compound	symmetry	functional	reflectivity (450 nm) [%]	reflectivity (550 nm) [%]	reflectivity (633 nm) [%]	reflectivity (650 nm) [%]
TaTeSe	P21/m	r2SCAN+rVV10	26	30	37	39